According to r2SCAN, neutral arsenic on the aluminum site in In3AlAs4 (#121) (40-atom cell, μi = μi(pure element)) (remark: doubtful) has a formation energy of 2.6 eV.